Calculations on HCOOH* → COOH* + H* on Cp-precovered Rh(111) (1.3 Cp/nm²) (supercell area of 1.57 nm²) with optB88-vdW//rev-vdW-DF2 (remark: the same calculation in rev-vdW-DF2 missed its lab check on clean surfaces' barriers) yield an activation barrier from the adsorbed reactant of 0.37 eV and a reverse activation barrier from the separately adsorbed products of 1.00 eV. Calculations on the reaction Ru(C2H5)Cp(CO)2* → Ru(CH3CH)Cp(CO)2* + H* on Ru(10-15) precovered with 8.9 O per nm² (supercell area of 1.69 nm²) with optB88-vdW//rev-vdW-DF2 (remark: the same calculation in rev-vdW-DF2 missed its lab check on clean surfaces' barriers; the layer rearranges into a higher form than its reference, and a lower one may exist; the layer has a lower arrangement that the search missed; the search may have missed a lower arrangement of the layer) yield an activation barrier from the adsorbed reactant of 0.91 eV. Calculations on HCOOH* → HCO* + OH* on Mo(321) precovered with 6.3 Br atoms/nm² (supercell area of 1.11 nm²) with optB88-vdW//rev-vdW-DF2 (remark: the same calculation in rev-vdW-DF2 missed its lab check on clean surfaces' barriers) yield an activation barrier from the adsorbed reactant of 0.22 eV, a reverse activation barrier from the separately adsorbed products of 1.79 eV and an energy of the transition state less that on the clean surface, both relative to the gas of 0.89 eV. With optB88-vdW//rev-vdW-DF2, we obtain for the reaction Ir(acac)(CO)2* → Ir(CO)2* + acac* on Ir(211) precovered with 7.7 O per nm² (1.82 nm² cell, acac: acetylacetonate) (remark: the same calculation in rev-vdW-DF2 missed its lab check on clean surfaces' barriers; an adsorbed state may be short-lived; it may split as it lands) an activation barrier from the adsorbed reactant of 0.71 eV.